First-principles data

At the r2SCAN level, Y3Mg2Ag3 (#71) shows an imaginary part of the dielectric constant due to interband transitions at 3 eV of 6.1 and an imaginary part of the dielectric constant due to interband transitions at 5 eV of 5.0.